Computed values

At the r²SCAN+rVV10 level, In3Se4S [R-3m, rhombohedral] (remark: the magnetic order is undecided) shows a magnetic moment of 0.00 μB per atom.
At the r²SCAN+U level, CuCrO4 (copper chromate) [Cmcm, orthorhombic] shows a shear modulus of 41 GPa and a Young's modulus of 106 GPa.
According to r²SCAN+rVV10, LiInTe2 (lithium indium ditelluride) [P-4m2, tetragonal] has a density of 4.83 g/cm³, an energy above competing phases of 7 meV/atom and a cohesive energy of 3.06 eV/atom. In experiments on LiInTe2 (tetragonal, I-42d), the density is 4.87 g/cm³.
At the r²SCAN+rVV10 level, Mg2GaPN4 [Pmn21] shows a formation energy of -1.02 eV per atom.
At the r2SCAN level, the (01-18) surface of ScSnO2 [R-3m] shows a work function of 3.85 eV.
According to r2SCAN, a Ti3Ru6AlSi2(121) slab [Immm, orthorhombic] has a surface energy of 2.96 J/m².
According to r²SCAN+rVV10, HgBeO2 [P-1, triclinic] has a formation energy of -1.64 eV per atom.
According to r2SCAN, Hf12Re5Os4Ag5 [Cmmm, orthorhombic] has a density of 15.82 g/cm³, a cohesive energy of 6.61 eV/atom and a states at Fermi level of 0.301 per eV per atom.
According to r2SCAN, the (11-20) surface of Mg2PdAu5Zn2Al2 [P-3m1] has a surface energy of 0.88 J/m².
At the PBEsol level, BaB4N5H [Pnma, orthorhombic] shows a formation energy of -1.15 eV per atom.
According to PBE0, Li2Y2ScAlP2N8 [P-4, tetragonal] has a magnetic moment of 0.00 μB per atom.
At the r2SCAN level, Ni2RuTaRe2O11F [Amm2] (remark: the magnetic order is undecided) shows a largest atomic moment of 1.63 μB, a magnetisation of 0.24 T, a size of the spin polarisation at Fermi level of 100 % and a lead of parallel spins over the best other order of 2 meV per magnetic atom.
According to r²SCAN+D4, Ta4Sb7Se17 [P3, trigonal] has a magnetic moment of 0.00 μB per atom.
According to r²SCAN+U, NiSeO3 (nickel(II) selenite) [Pnma, orthorhombic] has a bulk modulus of 115 GPa.
At the r2SCAN level, Mg4Ti15ReN20 [P4/m, tetragonal] shows a shear modulus of 196 GPa and a Young's modulus of 475 GPa.
At the r2SCAN level, CsBa2Au3 [Cmcm, orthorhombic] shows a volume of 35.7 Å³ per atom.